Calculated properties

transition-state theory on HSE06-D3(BJ)//r²SCAN+rVV10 run on a-SiO2 (4.1 OH/nm²), reaction O-H* + NiCp2 → O-Ni(C5H5)* + CpH (NiCp2 = bis(cyclopentadienyl)nickel) at a full inhibitor layer of (dimethylamino)trimethylsilane (bound by SiMe3(NMe2) + H* → SiC3H9* + C2H7N; 2.8 per nm²), less one molecule per cell,, 1.45 nm² cell, gas at 10 Pa (remark: not checked against measurements; one patch of a glass that a learned potential made; the slab has a lower form; with estimated vibrations) finished: log10 of the net rate per site in s⁻¹ at 150 °C, ignoring competing reactions = -8.3, log10 of the net rate per site in s⁻¹ at 250 °C, ignoring competing reactions = -6.8, log10 of the net rate per site in s⁻¹ at 350 °C, ignoring competing reactions = -5.8
transition-state theory on rev-vdW-DF2//r²SCAN+rVV10 run on β-Si3N4(0001) with 6.0 Si-H/nm² and 6.0 NH/nm², reaction Si-H* + MoCl5 → Si-MoCl4* + HCl, 1.50 nm² cell, gas at 10 Pa (remark: this method missed its lab check on sticking probabilities; an approximate top, which may be no true saddle; includes a rearrangement of the surface; the adsorbed molecule has a nearly broken bond) finished: log10 of the net rate per site in s⁻¹ at 150 °C, ignoring competing reactions = -7.9, log10 of the net rate per site in s⁻¹ at 250 °C, ignoring competing reactions = -6.5, log10 of the net rate per site in s⁻¹ at 350 °C, ignoring competing reactions = -5.5, log10 of the net rate per site in s⁻¹ at 450 °C, ignoring competing reactions = -4.8
transition-state theory on r²SCAN+rVV10 run on W (110), bare, reaction [C6H5N]H* + Y(MeCp)3 → [C6H5N]Y(MeCp)2* + MeCpH (Y(MeCp)3 = tris(methylcyclopentadienyl)yttrium) at a full inhibitor layer of aniline (bound by aniline → C6H6N* + ½ H2; 2.7 per nm²), 1.48 nm² cell, gas at 10 Pa (remark: not checked against measurements; with estimated vibrations) finished: log10 of the forward prefactor in s⁻¹ at 250 °C, with the adsorbed state as the initial state = 11.4, log10(k/s⁻¹) from the adsorbed state at 250 °C = -4.9
optB88-vdW//r²SCAN+rVV10 run on bare C54-TiSi2(001), reaction C4H7O* + H2O → butanal + OH* at a full inhibitor layer of butanal (bound by butanal → C4H7O* + H*; 3.8 per nm²), 1.57 nm² cell (remark: r2SCAN+rVV10 missed its lab check on layers' densities and losses; the saddle covers only part of the step; the slab has a lower form) finished: surface reaction barrier starting from the adsorbed state = 0.14 eV, energy of the transition state with respect to the separated reactants = -0.38 eV
r²SCAN+rVV10 run on bare TiN(100), reaction [C4H9S]* + Ru(acac)2(CO)2 → [C4H9S]Ru(acac)2(CO)* + CO (Ru(acac)2(CO)2 = bis(acetylacetonato)dicarbonylruthenium) at a full inhibitor layer of butanethiol (bound by BuSH → C4H9S* + ½ H2; 5.6 per nm²), less one molecule per cell,, 1.78 nm² cell (remark: not checked against measurements; the reference layer relaxed to a lower form) finished: reaction energy between isolated reactants and isolated products = 3.23 eV
r²SCAN+rVV10 run on hydroxylated monoclinic ZrO2(-111), with 4.5 bridging OH per nm², carrying the product of Ru(chd)(CO)3 → Ru(chd)(CO)2* + CO, H2 adsorbed, 1.33 nm² cell finished: shortest distance from the molecule's H to the surface's Zr = 3.35 angstrom, total Bader charge of the adsorbed molecule = 0.00 e
r²SCAN+rVV10 run on amorphous Ta2O5 with adsorbed O-Mo(PhEt)(PhEt·H)* (OH density 4.7 per nm²) from the addition of bis(ethylbenzene)molybdenum to O-H* with no gas-phase byproduct, reaction Mo(PhEt)(PhEt·H)* + H2 → MoH(PhEt)(PhEt·H)* + H* (with that H on an atom that held the fragment), 1.27 nm² cell (remark: one patch of a glass that a learned potential made; the precursor's own reaction is doubtful; the reference surface isn't in its lowest form; the slab has a lower form; the surface rearranged as it relaxed) finished: bond distance of the new H-O bond in the final state = 0.97 angstrom, bond distance of the new Mo-H bond in the final state = 1.67 angstrom
transition-state theory on rev-vdW-DF2//r²SCAN+rVV10 run on Ru (0001), bare, reaction Hf(NMe2)4 → C8H23HfN4* + H* (by C-H scission; Hf(NMe2)4 = tetrakis(dimethylamido)hafnium) at a full inhibitor layer of octylphosphonic acid (bound by OctPO3H2 → PC8H18O3* + ½ H2; 5.7 per nm²), less one molecule per cell,, 1.57 nm² cell, gas at 10 Pa (remark: not checked against measurements; from a constrained structure, not a true saddle; the final products' energy is unknown; the reference layer relaxed to a lower form; with estimated vibrations) finished: log10 of the net rate per site in s⁻¹ at 150 °C, ignoring competing reactions = -79.0, log10 of the net rate per site in s⁻¹ at 250 °C, ignoring competing reactions = -65.2, log10 of the net rate per site in s⁻¹ at 350 °C, ignoring competing reactions = -55.8
transition-state theory on ωB97M-V//r²SCAN+rVV10 run on (NH2 + H)/Si(100)-(2×1) (1 NH2 and 1 H per dimer, all NH2 on the same side of the row), reaction N-H* + Ru(tmm)(CO)3 → N-Ru(CO)3(tmm·H)* (Ru(tmm)(CO)3 = tricarbonyl(trimethylenemethane)ruthenium), 1.18 nm² cell, gas at 10 Pa (remark: r2SCAN+rVV10 missed its lab check on sticking probabilities; the saddle may be that of another motion; with estimated vibrations) finished: activation energy of the reaction from the adsorbed state, from the local Arrhenius slope at 250 °C = 1.26 eV, log10(k/s⁻¹) from the adsorbed state at 250 °C = -0.4, lg(k_rev/s⁻¹), T = 250 °C = 4.7, lg(r_f / s⁻¹) per site, reverse reaction excluded, T = 250 °C = -9.1
HSE06-D3(BJ)//r²SCAN+rVV10 run on aminated m-HfO2(001) (3.8 μ-NH2 and 3.8 μ-OH per nm²), reaction N-H* + Ru(EtCp)2 → N-Ru(EtCp)* + EtCpH (Ru(EtCp)2 = bis(ethylcyclopentadienyl)ruthenium), 1.06 nm² cell (remark: r2SCAN+rVV10 missed its lab check on barriers; the slab has a lower form) finished: energy of the transition state with respect to the separated reactants = 1.42 eV
optB88-vdW//r²SCAN+rVV10 run on Cu (111), bare, reaction HfCp(OMe)3 → Hf(C5H5)(OMe)2* + OMe* (HfCp(OMe)3 = (cyclopentadienyl)trimethoxohafnium) at a full inhibitor layer of acetylacetone (enol) (bound by Hacac → C5H7O2* + ½ H2; 2.7 per nm²), less one molecule per cell,, 1.48 nm² cell (remark: not checked against measurements; the inhibitors move aside, over an unknown barrier) finished: ΔE_rxn (separated reactants → adsorbed products) = -0.18 eV
transition-state theory on optB88-vdW//r²SCAN+rVV10 run on wz-CoO(0001) with 5.7 bridging OH nm⁻², as a model of the native oxide on cobalt, HfCl4 adsorbed on a full inhibitor layer of butylphosphonic acid (bound by BuPO3H2 → PC4H10O3* + H*; 2.8 per nm²), less one molecule per cell,, 1.40 nm² cell (remark: not checked against measurements; this method nearly closes the oxide's gap; with estimated vibrations) finished: Arrhenius parameter E_a of molecular desorption at 250 °C = 2.93 eV, log10 k_des (k_des in s⁻¹) for desorption of the intact molecule at 150 °C = -17.0, log10 k_des (k_des in s⁻¹) for desorption of the intact molecule at 250 °C = -10.3, log10 k_des (k_des in s⁻¹) for desorption of the intact molecule at 350 °C = -5.8
transition-state theory on r²SCAN+rVV10 run on Mo (110), bare, reaction MoCp2H2 → C10H11Mo* + H* (by C-H scission; MoCp2H2 = bis(cyclopentadienyl)dihydridomolybdenum) at a full inhibitor layer of bis(dimethylamino)dimethylsilane (bound by SiMe2(NMe2)2 → SiC6H17N2* + ½ H2; 2.0 per nm²), 1.54 nm² cell, gas at 10 Pa (remark: not checked against measurements; from a constrained structure, not a true saddle; the inhibitors move aside, over an unknown barrier; the top may be a constrained point on the way into the layer; with estimated vibrations) finished: log10(k/s⁻¹) from the adsorbed state at 250 °C = -0.2
transition-state theory on rev-vdW-DF2//r²SCAN+rVV10 run on amorphous Al2O3 with 7.2 OH per nm², reaction O-[C6H12BO2]* + MoCl5 → O-MoCl4* + [C6H12BO2]Cl at a full inhibitor layer of pinacolborane (bound by HBpin + H* → BC6H12O2* + H2; 2.7 per nm²), less one molecule per cell,, 1.11 nm² cell, gas at 10 Pa (remark: not checked against measurements; an unconfirmed saddle; one patch of a glass that a learned potential made; the slab has a lower form; with estimated vibrations) finished: log10 of the net rate per site in s⁻¹ at 250 °C, ignoring competing reactions = -0.7, log10 of the net rate per site in s⁻¹ at 400 °C, ignoring competing reactions = -0.8, log10 of the net rate per site in s⁻¹ at 550 °C, ignoring competing reactions = -0.9
transition-state theory on optB88-vdW//r²SCAN+rVV10 run on MoO2(acac)2-exposed amorphous TiO2 (4.1 OH·nm⁻²) carrying O-MoO2(acac)* from reaction with O-H*, with Hacac released, reaction MoO2(acac)* + H2 → (MoO2(acac)·H2)* (with its H-H bond parted), 1.46 nm² cell, gas at 10 Pa (remark: not checked against measurements; one patch of a glass that a learned potential made; the precursor's own reaction is doubtful; with estimated vibrations) finished: log10(k/s⁻¹) from the adsorbed state at 250 °C = -7.3
r²SCAN+rVV10 run on amorphous MoO3 with 4.1 OH per nm² (a model of molybdenum's native oxide), reaction O-H* + Ru(PhEt)(Et-chd) → O-Ru(PhEt)(Et-chd·H)* (Ru(PhEt)(Et-chd) = (1-ethyl-1,4-cyclohexadiene)(ethylbenzene)ruthenium), 1.46 nm² cell (remark: this method missed its lab check on barriers; a lower path may exist; from a constrained structure, not a true saddle; one patch of a glass that a learned potential made) finished: surface reaction barrier starting from the adsorbed state = 2.04 eV, energy of the transition state with respect to the separated reactants = -0.29 eV